{"formula": "Tl2Pd3Se4", "sg": "Fmmm", "xc": "HSE06 hybrid DFT", "calculated electronic band gap [eV]": 0.56}
{"formula": "C54 Ge2Ti", "sg": "Fddd", "case": "+1% uniaxial strain along [100]", "expt.": "unstrained Ge2Ti (Fddd): band gap 0 eV (metallic, no gap)", "xc": "HSE06 hybrid DFT", "calculated electronic band gap [eV]": 0.00}
{"formula": "CS2", "sg": "Pnma", "xc": "HSE06+D3", "calculated electronic band gap [eV]": 4.16}
{"formula": "C12H10Cl2HgN2O4", "sg": "P-1", "case": "at 1 GPa", "xc": "HSE06+D3", "calculated electronic band gap [eV]": 3.32}
{"formula": "Fe5Ga4Mn", "sg": "P4/mmm", "case": "+3.38% shear strain between [100] and [001]", "xc": "HSE06 hybrid DFT", "calculated electronic band gap [eV]": 0.00}
{"formula": "SnSi3O6", "sg": "R3", "case": "R3 order with 46% unlike pairs", "xc": "AK13", "calculated electronic band gap [eV]": 2.57}
{"formula": "Ag2Zn5Al", "sg": "I4/mmm", "case": "started as I4/mmm", "xc": "WC", "calculated electronic band gap [eV]": 0.00}
{"formula": "C6CrSi4W", "sg": "P3m1", "case": "+2.4% biaxial strain in the (0001) plane, other dimensions held", "xc": "HSE06 hybrid DFT", "calculated electronic band gap [eV]": 0.00}